Computed values

| compound | symmetry | system | method | result | experiment |
|---|---|---|---|---|---|
| Ga2BAs3 | P3m1 | at 1.5 GPa | r²SCAN | cell length a 3.788 Å; c lattice constant 9.370 Å; crystal density 5.349 g cm⁻³; mean nearest-neighbor separation 2.252 Å; smallest first-neighbour distance of arsenic 2.062 Å; maximum distance from As to its first-shell neighbors 2.431 Å | - |
| tetragonal Hg2TeS | #123 | at a pressure of 1 GPa | PBEsol | cell length a 4.070 Å; c lattice constant 5.720 Å; crystal density 9.828 g cm⁻³; mean nearest-neighbor separation 2.860 Å | - |
| trigonal InGaAs2 | #156 | - | PBE | cell length a 4.209 Å; c lattice constant 6.953 Å; crystal density 5.206 g cm⁻³; mean nearest-neighbor separation 2.543 Å | - |
| hexagonal MgIn2GeO6 | #187 | at a pressure of 8 GPa | LDA | cell length a 3.365 Å; c lattice constant 11.25 Å; crystal density 6.360 g cm⁻³; mean nearest-neighbor separation 1.914 Å; smallest first-neighbour distance of oxygen 1.751 Å; maximum distance from O to its first-shell neighbors 2.041 Å | - |
| ScInO3 | R32 | +2% biaxial strain in the (0001) plane | PBEsol | cell length a 5.504 Å; c lattice constant 14.14 Å; crystal density 5.582 g cm⁻³; mean nearest-neighbor separation 2.112 Å; smallest first-neighbour distance of indium 2.138 Å; maximum distance from In to its first-shell neighbors 2.279 Å | - |
| CuO | P42/mmc | -2% uniaxial strain along [110] | PBE | cell length a 2.945 Å; c lattice constant 5.157 Å; crystal density 5.912 g cm⁻³; mean nearest-neighbor separation 1.957 Å; smallest first-neighbour distance of oxygen 1.957 Å; maximum distance from O to its first-shell neighbors 1.957 Å | unstrained CuO (tenorite, C2/c): density = 6.4 g/cm³ |
| In4PAs3 | Pmm2 | - | LDA | cell length a 4.215 Å; length of lattice vector b 8.447 Å; c lattice constant 5.962 Å; crystal density 5.594 g cm⁻³; mean nearest-neighbor separation 2.564 Å | - |
| monoclinic BiSbTe3 | #8 | at a pressure of 2 GPa | PBE+D3(BJ) | cell length a 15.16 Å; length of lattice vector b 4.227 Å; c lattice constant 9.408 Å; crystal density 7.872 g cm⁻³; mean nearest-neighbor separation 2.940 Å; smallest first-neighbour distance of antimony 2.876 Å | - |